Relaxed structures from a DFT study of atomic Cl adsorbed on Al-terminated Al3Ti(110) precovered with 11.4 Cl per nm²

They can include metastable forms and reference structures, such as a clean host or a free molecule. Learned potentials proposed many of the starting structures, and made any amorphous part.

A slab (Al66Cl17Ti18), relaxed in rev-vdW-DF2 with the first 48 atoms held:
101
Lattice="10.842 0 0 -2.7105 12.9145 0 0 0 25" pbc="T T F"
Al 1.355 2.152 6
Al 4.066 2.152 6
Al 6.776 2.152 6
Al 9.487 2.152 6
Al -1.355 6.457 6
Al 1.355 6.457 6
Al 4.066 6.457 6
Al 6.776 6.457 6
Al -1.355 10.762 6
Al 1.355 10.762 6
Al 4.066 10.762 6
Al 6.776 10.762 6
Al 0 0 7.355
Ti 2.711 0 7.355
Al 5.421 0 7.355
Ti 8.132 0 7.355
Ti 0 4.305 7.355
Al 2.71 4.305 7.355
Ti 5.421 4.305 7.355
Al 8.132 4.305 7.355
Al 0 8.61 7.355
Ti 2.711 8.61 7.355
Al 5.421 8.61 7.355
Ti 8.131 8.61 7.355
Al 1.355 2.152 8.71
Al 4.066 2.152 8.71
Al 6.776 2.152 8.71
Al 9.487 2.152 8.71
Al -1.355 6.457 8.71
Al 1.355 6.457 8.71
Al 4.066 6.457 8.71
Al 6.776 6.457 8.71
Al -1.355 10.762 8.71
Al 1.355 10.762 8.71
Al 4.066 10.762 8.71
Al 6.776 10.762 8.71
Ti 0 0 10.066
Al 2.711 0 10.066
Ti 5.421 0 10.066
Al 8.132 0 10.066
Al 0 4.305 10.066
Ti 2.71 4.305 10.066
Al 5.421 4.305 10.066
Ti 8.132 4.305 10.066
Ti 0 8.61 10.066
Al 2.711 8.61 10.066
Ti 5.421 8.61 10.066
Al 8.131 8.61 10.066
Al 9.5 2.164 11.426
Al 1.35 6.417 11.359
Al 6.763 6.474 11.406
Al -1.354 10.78 11.39
Al 6.782 10.788 11.398
Al 1.37 2.223 11.494
Al 4.103 2.177 11.481
Al 6.794 2.151 11.51
Al 4.045 6.413 11.463
Al 1.354 10.773 11.47
Al 4.077 10.763 11.491
Al 9.456 6.472 11.552
Al 0.043 0.086 12.646
Ti 2.739 0.009 12.652
Al 0.085 8.536 12.693
Ti 2.719 8.563 12.701
Ti 5.459 12.899 12.697
Al 5.44 0.085 12.837
Al 8.186 4.211 12.799
Ti 5.481 4.309 12.827
Al 5.311 8.553 12.78
Ti 8.107 8.778 12.752
Ti 0.005 4.398 12.949
Al 2.716 4.446 12.854
Al 7.386 6.405 13.947
Al 10.194 2.162 14.126
Al 1.263 6.543 14.059
Al -1.296 11.203 14.12
Al 6.861 11.222 14.156
Al 4.222 11.575 14.646
Cl 2.582 1.392 14.708
Al 4.107 3.028 14.728
Al 6.729 2.963 14.8
Cl -0.959 9.015 14.752
Cl 6.606 9.062 14.836
Cl 2.453 9.989 14.812
Cl 8.206 1.219 14.922
Al 1.123 12.031 14.876
Cl 5.324 5.831 15.004
Al 3.696 7.652 15.111
Al 9.474 4.99 15.29
Al 1.034 3.859 15.456
Cl 8.206 11.518 16.031
Cl 8.306 6.783 16.093
Cl 1.667 7.141 16.246
Cl 5.362 1.778 16.288
Cl 0.099 1.857 16.342
Cl 7.827 3.793 16.589
Cl 3.008 3.988 16.579
Cl 4.479 11.699 16.773
Cl 4.55 8.221 17.015
Cl 0.818 11.892 16.983
Cl -0.105 4.859 17.25

A slab (Al66Cl17Ti18), relaxed in rev-vdW-DF2 with the first 48 atoms held:
101
Lattice="10.842 0 0 -2.7105 12.9145 0 0 0 25" pbc="T T F"
Al 1.355 2.152 6
Al 4.066 2.152 6
Al 6.776 2.152 6
Al 9.487 2.152 6
Al -1.355 6.457 6
Al 1.355 6.457 6
Al 4.066 6.457 6
Al 6.776 6.457 6
Al -1.355 10.762 6
Al 1.355 10.762 6
Al 4.066 10.762 6
Al 6.776 10.762 6
Al 0 0 7.355
Ti 2.711 0 7.355
Al 5.421 0 7.355
Ti 8.132 0 7.355
Ti 0 4.305 7.355
Al 2.71 4.305 7.355
Ti 5.421 4.305 7.355
Al 8.132 4.305 7.355
Al 0 8.61 7.355
Ti 2.711 8.61 7.355
Al 5.421 8.61 7.355
Ti 8.131 8.61 7.355
Al 1.355 2.152 8.71
Al 4.066 2.152 8.71
Al 6.776 2.152 8.71
Al 9.487 2.152 8.71
Al -1.355 6.457 8.71
Al 1.355 6.457 8.71
Al 4.066 6.457 8.71
Al 6.776 6.457 8.71
Al -1.355 10.762 8.71
Al 1.355 10.762 8.71
Al 4.066 10.762 8.71
Al 6.776 10.762 8.71
Ti 0 0 10.066
Al 2.711 0 10.066
Ti 5.421 0 10.066
Al 8.132 0 10.066
Al 0 4.305 10.066
Ti 2.71 4.305 10.066
Al 5.421 4.305 10.066
Ti 8.132 4.305 10.066
Ti 0 8.61 10.066
Al 2.711 8.61 10.066
Ti 5.421 8.61 10.066
Al 8.131 8.61 10.066
Al 1.339 2.14 11.396
Al 6.762 2.116 11.402
Al -1.333 6.446 11.41
Al 4.074 6.439 11.39
Al -1.361 10.805 11.422
Al 6.772 10.761 11.379
Al 4.071 2.186 11.463
Al 9.492 2.164 11.514
Al 1.397 6.42 11.479
Al 6.799 6.465 11.496
Al 1.325 10.732 11.454
Al 4.065 10.759 11.506
Ti 2.649 0.052 12.701
Ti 8.109 8.654 12.732
Al 8.12 4.231 12.788
Ti -0.014 4.305 12.792
Al 2.73 4.322 12.848
Ti 5.397 4.359 12.756
Al 0.034 8.449 12.795
Ti 2.647 8.626 12.763
Al 5.391 8.6 12.798
Al 2.694 12.835 12.81
Al 8.128 12.84 12.754
Ti 5.369 12.908 12.772
Al 3.876 6.598 14.047
Al 6.655 10.84 14.039
Al 1.162 2.245 14.058
Al 6.599 2.282 14.056
Al 9.127 6.432 14.062
Al 0.84 10.919 14.123
Cl -1.316 9.534 14.599
Cl 3.432 1.265 14.721
Al 9.599 3.3 14.938
Al 4.237 11.821 14.936
Cl 8.61 1.202 14.96
Cl 0.382 5.592 15.019
Cl 5.867 5.641 14.977
Al 6.923 7.885 15.044
Cl 2.856 9.94 14.998
Al 4.26 3.425 15.095
Al 1.493 7.638 15.156
Al -1.383 12.323 15.178
Cl 7.62 11.378 16.144
Cl 0.795 1.367 16.271
Cl 6.015 2.469 16.289
Cl 3.275 6.789 16.267
Cl 8.506 6.782 16.296
Cl 0.287 11.549 16.488
Cl 5.786 8.804 16.62
Cl 2.996 3.749 16.793
Cl 9.262 3.678 17.003
Cl 0.561 8.321 16.963
Cl 4.056 12.167 17.026

A slab (Al66Cl17Ti18), relaxed in rev-vdW-DF2 with the first 48 atoms held:
101
Lattice="10.842 0 0 -2.7105 12.9145 0 0 0 25" pbc="T T F"
Al 1.355 2.152 6
Al 4.066 2.152 6
Al 6.776 2.152 6
Al 9.487 2.152 6
Al -1.355 6.457 6
Al 1.355 6.457 6
Al 4.066 6.457 6
Al 6.776 6.457 6
Al -1.355 10.762 6
Al 1.355 10.762 6
Al 4.066 10.762 6
Al 6.776 10.762 6
Al 0 0 7.355
Ti 2.711 0 7.355
Al 5.421 0 7.355
Ti 8.132 0 7.355
Ti 0 4.305 7.355
Al 2.71 4.305 7.355
Ti 5.421 4.305 7.355
Al 8.132 4.305 7.355
Al 0 8.61 7.355
Ti 2.711 8.61 7.355
Al 5.421 8.61 7.355
Ti 8.131 8.61 7.355
Al 1.355 2.152 8.71
Al 4.066 2.152 8.71
Al 6.776 2.152 8.71
Al 9.487 2.152 8.71
Al -1.355 6.457 8.71
Al 1.355 6.457 8.71
Al 4.066 6.457 8.71
Al 6.776 6.457 8.71
Al -1.355 10.762 8.71
Al 1.355 10.762 8.71
Al 4.066 10.762 8.71
Al 6.776 10.762 8.71
Ti 0 0 10.066
Al 2.711 0 10.066
Ti 5.421 0 10.066
Al 8.132 0 10.066
Al 0 4.305 10.066
Ti 2.71 4.305 10.066
Al 5.421 4.305 10.066
Ti 8.132 4.305 10.066
Ti 0 8.61 10.066
Al 2.711 8.61 10.066
Ti 5.421 8.61 10.066
Al 8.131 8.61 10.066
Al 6.755 2.13 11.337
Al 4.101 2.091 11.429
Al -1.357 6.469 11.436
Al 1.358 6.487 11.404
Al -1.392 10.778 11.386
Al 6.8 10.764 11.441
Al 1.371 2.146 11.499
Al 9.488 2.161 11.492
Al 4.057 6.443 11.489
Al 6.775 6.461 11.539
Al 1.31 10.786 11.458
Al 4.107 10.793 11.456
Al 2.806 4.236 12.658
Ti 0.027 4.331 12.72
Ti 2.678 8.676 12.651
Al 5.438 0.035 12.822
Ti 8.187 0.051 12.762
Ti 5.435 4.252 12.766
Al 8.146 4.363 12.763
Al 0.001 8.5 12.762
Al 0.049 0.033 12.876
Ti 2.743 0 12.896
Al 5.411 8.572 12.87
Ti 8.117 8.601 12.893
Al 7.08 2.199 13.877
Al -0.851 10.708 13.891
Al 3.595 2.184 14.113
Al 6.546 10.815 14.089
Al 9.38 6.457 14.176
Al 3.458 6.892 14.265
Cl 1.725 5.213 14.496
Cl 2.979 10.226 14.529
Cl -0.372 3.12 14.796
Cl 5.18 5.6 14.93
Al 9.252 1.178 14.978
Al 4.411 12.173 14.962
Al 6.978 7.237 15.083
Al 1.368 8.312 15.176
Al 1.702 0.701 15.348
Al 1.182 11.968 15.288
Cl 5.441 2.652 15.377
Cl 8.438 9.991 15.366
Cl 8.111 5.271 15.806
Cl -0.239 6.98 16.104
Cl 2.44 2.729 16.172
Cl 5.596 10.782 16.31
Cl 10.671 0.266 16.523
Cl 3.04 7.455 16.54
Cl 0.718 9.927 16.585
Cl 2.97 12.6 16.629
Cl 8.107 1.968 16.723
Cl 6.519 7.844 17.084
Cl 0.004 12.728 17.232

A slab (Al66Cl16Ti18), relaxed in rev-vdW-DF2 with the first 48 atoms held:
100
Lattice="10.842 0 0 -2.7105 12.9145 0 0 0 25" pbc="T T F"
Al 1.355 2.152 6
Al 4.066 2.152 6
Al 6.776 2.152 6
Al 9.487 2.152 6
Al -1.355 6.457 6
Al 1.355 6.457 6
Al 4.066 6.457 6
Al 6.776 6.457 6
Al -1.355 10.762 6
Al 1.355 10.762 6
Al 4.066 10.762 6
Al 6.776 10.762 6
Al 0 0 7.355
Ti 2.711 0 7.355
Al 5.421 0 7.355
Ti 8.132 0 7.355
Ti 0 4.305 7.355
Al 2.71 4.305 7.355
Ti 5.421 4.305 7.355
Al 8.132 4.305 7.355
Al 0 8.61 7.355
Ti 2.711 8.61 7.355
Al 5.421 8.61 7.355
Ti 8.131 8.61 7.355
Al 1.355 2.152 8.71
Al 4.066 2.152 8.71
Al 6.776 2.152 8.71
Al 9.487 2.152 8.71
Al -1.355 6.457 8.71
Al 1.355 6.457 8.71
Al 4.066 6.457 8.71
Al 6.776 6.457 8.71
Al -1.355 10.762 8.71
Al 1.355 10.762 8.71
Al 4.066 10.762 8.71
Al 6.776 10.762 8.71
Ti 0 0 10.066
Al 2.711 0 10.066
Ti 5.421 0 10.066
Al 8.132 0 10.066
Al 0 4.305 10.066
Ti 2.71 4.305 10.066
Al 5.421 4.305 10.066
Ti 8.132 4.305 10.066
Ti 0 8.61 10.066
Al 2.711 8.61 10.066
Ti 5.421 8.61 10.066
Al 8.131 8.61 10.066
Al 4.104 2.101 11.419
Al 6.767 2.14 11.383
Al 1.385 6.474 11.373
Al 9.483 6.47 11.361
Al 6.78 10.749 11.424
Al -1.401 10.792 11.362
Al 1.381 2.159 11.489
Al 9.48 2.17 11.502
Al 4.074 6.452 11.513
Al 6.777 6.466 11.529
Al 1.316 10.762 11.462
Al 4.082 10.774 11.487
Al 2.826 4.283 12.644
Ti 0.029 4.361 12.707
Ti 2.651 8.653 12.73
Al 5.447 0.042 12.778
Ti 8.173 0.023 12.765
Ti 5.447 4.234 12.787
Al 8.149 4.381 12.803
Al 0.012 8.266 12.813
Ti 8.148 8.633 12.815
Al -2.661 12.911 12.826
Ti 0.022 12.893 12.815
Al 5.383 8.628 12.852
Al -0.672 10.577 13.801
Al 7.118 2.195 13.995
Al 9.289 6.417 14.05
Al 3.438 2.155 14.063
Al 6.576 10.838 14.079
Al 3.552 6.88 14.34
Cl 1.782 5.127 14.532
Cl -0.201 2.96 14.655
Cl 2.764 10.173 14.732
Al 9.303 1.095 14.876
Cl 5.418 5.637 14.944
Al 6.954 7.462 14.904
Al 4.347 12.026 14.897
Al 1.275 12.101 15.043
Al 1.602 0.561 15.283
Cl 5.285 2.695 15.26
Al 1.144 7.876 15.341
Cl 8.463 10.069 15.276
Cl -0.549 6.355 16.112
Cl 8.081 2.445 16.306
Cl 2.398 2.496 16.264
Cl 5.551 10.606 16.257
Cl 10.548 0.309 16.607
Cl 3.011 7.168 16.61
Cl 3.008 12.711 16.581
Cl 0.436 9.303 16.786
Cl 6.906 7.607 17.035
Cl -0.044 12.305 16.969
